Simulation summary

Crystal  Space group  System  Functional  Remark  Result  observed
UCs2O2Cl4  No. 12  +3% (010) biaxial strain  PBEsol  -  wavenumber of the lowest-lying optical phonon at the Brillouin zone centre (negative if imaginary) 23.88 cm⁻¹; mean clamped-ion dielectric constant 2.904; long-wavelength refractive index n_∞ averaged over polarisation directions 1.704  unstrained UCs2O2Cl4 (C2/m): refractive index = 1.695 (at 589 nm, greatest principal value)
AlB4N5  No. 82  -  PBEsol  -  wavenumber of the lowest-lying optical phonon at the Brillouin zone centre (negative if imaginary) 450.9 cm⁻¹  -
AgNi  No. 51  -  MACE-MPA-0 (machine-learned potential)  -  wavenumber of the lowest-lying optical phonon at the Brillouin zone centre (negative if imaginary) 67.06 cm⁻¹  -
Mo7W5  No. 10  -  PET-OMat-S (machine-learned potential)  -  wavenumber of the lowest-lying optical phonon at the Brillouin zone centre (negative if imaginary) 115.0 cm⁻¹  -
ZnPdSc2  No. 225  -  LDA  doubtful: differences from other cells or methods may come from unequal k-meshes, smearings or other settings  wavenumber of the lowest-lying optical phonon at the Brillouin zone centre (negative if imaginary) 92.54 cm⁻¹  -
C4H6Se4  P21/c  -  rVV10  -  wavenumber of the lowest-lying optical phonon at the Brillouin zone centre (negative if imaginary) 21.79 cm⁻¹  -
Ni5Pt2Fe2  No. 12  -  MACE-MPA-0 (machine-learned potential)  -  wavenumber of the lowest-lying optical phonon at the Brillouin zone centre (negative if imaginary) 70.45 cm⁻¹  -
GaAlNi3W  No. 99  -  PET-OMat-S (machine-learned potential)  -  wavenumber of the lowest-lying optical phonon at the Brillouin zone centre (negative if imaginary) 99.92 cm⁻¹  -
Zr2TiAg3  P4/mmm  -  PBEsol  -  wavenumber of the lowest-lying optical phonon at the Brillouin zone centre (negative if imaginary) 72.34 cm⁻¹  -
Ag2FeCuBi2O8  P-4  -  PET-OMat-S (machine-learned potential)  -  wavenumber of the lowest-lying optical phonon at the Brillouin zone centre (negative if imaginary) -136.7 cm⁻¹  -
FeNi3Ag  Cmcm  -  PBEsol  -  wavenumber of the lowest-lying optical phonon at the Brillouin zone centre (negative if imaginary) 104.9 cm⁻¹  -
NiCr2SrF8  No. 65  -  MACE-MPA-0 (machine-learned potential)  -  wavenumber of the lowest-lying optical phonon at the Brillouin zone centre (negative if imaginary) -221.4 cm⁻¹  -
IrRb4S4  No. 12  -  HSE06  not the ground state  wavenumber of the lowest-lying optical phonon at the Brillouin zone centre (negative if imaginary) 46.16 cm⁻¹  -
PtRu4Nb3  No. 139  -  PET-OMat-S (machine-learned potential)  -  wavenumber of the lowest-lying optical phonon at the Brillouin zone centre (negative if imaginary) -73.44 cm⁻¹  -
CBrN  No. 129  at p = 1.5 GPa  LDA  -  wavenumber of the lowest-lying optical phonon at the Brillouin zone centre (negative if imaginary) 84.12 cm⁻¹  -
Sn2Rb2O3  No. 166  [1-100], [0001] shear strain component = +2.4%  PBEsol  -  wavenumber of the lowest-lying optical phonon at the Brillouin zone centre (negative if imaginary) 36.78 cm⁻¹  -
Ir2Ta  No. 227  -  SevenNet-l3i5 (machine-learned potential)  -  wavenumber of the lowest-lying optical phonon at the Brillouin zone centre (negative if imaginary) -77.25 cm⁻¹  -
Ni2ZrMgSb2  No. 160  -  SevenNet-0 (machine-learned potential)  -  wavenumber of the lowest-lying optical phonon at the Brillouin zone centre (negative if imaginary) 80.07 cm⁻¹  -
Ga3Al3N5As  Pmm2  -  SevenNet-0 (machine-learned potential)  doubtful: it relaxed to a cell whose proportions differ from the given one's by over 8%  wavenumber of the lowest-lying optical phonon at the Brillouin zone centre (negative if imaginary) 72.65 cm⁻¹  -
Na3SbTe4  No. 65  -  PET-MAD-S 1.6 (machine-learned potential)  doubtful: it relaxed to a cell whose proportions differ from the given one's by over 8%  wavenumber of the lowest-lying optical phonon at the Brillouin zone centre (negative if imaginary) 31.99 cm⁻¹  -
Pb2HgSr4  No. 166  -  PBEsol  -  wavenumber of the lowest-lying optical phonon at the Brillouin zone centre (negative if imaginary) 37.21 cm⁻¹  -
Bi2NaKRb4  No. 187  -  PET-OMAD-S (machine-learned potential)  -  wavenumber of the lowest-lying optical phonon at the Brillouin zone centre (negative if imaginary) 28.76 cm⁻¹  -
Sn3Zr6N2  No. 12  -  MACE-MPA-0 (machine-learned potential)  -  wavenumber of the lowest-lying optical phonon at the Brillouin zone centre (negative if imaginary) 85.07 cm⁻¹  -
GaAlZn4O7  No. 194  -  PBEsol  -  wavenumber of the lowest-lying optical phonon at the Brillouin zone centre (negative if imaginary) 28.56 cm⁻¹  -
FeV2Si2  P4/mbm  -  PET-OMat-S (machine-learned potential)  doubtful: it relaxed to a cell whose proportions differ from the given one's by over 8%  wavenumber of the lowest-lying optical phonon at the Brillouin zone centre (negative if imaginary) 133.8 cm⁻¹  -
GaLiRu4Ge2  No. 123  -  PET-OMat-S (machine-learned potential)  -  wavenumber of the lowest-lying optical phonon at the Brillouin zone centre (negative if imaginary) 68.20 cm⁻¹  -
Cr2MgCl6  No. 12  -  rVV10  -  wavenumber of the lowest-lying optical phonon at the Brillouin zone centre (negative if imaginary) -157.8 cm⁻¹  -
SnHgBeSe4  No. 82  -  PET-OMAD-S (machine-learned potential)  -  wavenumber of the lowest-lying optical phonon at the Brillouin zone centre (negative if imaginary) 48.90 cm⁻¹  -
FeCrH  No. 51  -  PBEsol  -  wavenumber of the lowest-lying optical phonon at the Brillouin zone centre (negative if imaginary) 182.8 cm⁻¹  -
CrW2TiN2  No. 99  -  MACE-MPA-0 (machine-learned potential)  -  wavenumber of the lowest-lying optical phonon at the Brillouin zone centre (negative if imaginary) 75.76 cm⁻¹  -
InAgSe2  No. 84  -  AM05  -  wavenumber of the lowest-lying optical phonon at the Brillouin zone centre (negative if imaginary) 40.85 cm⁻¹  -
MgGa3  Pm-3m  -  PET-OMat-S (machine-learned potential)  -  wavenumber of the lowest-lying optical phonon at the Brillouin zone centre (negative if imaginary) 92.44 cm⁻¹  -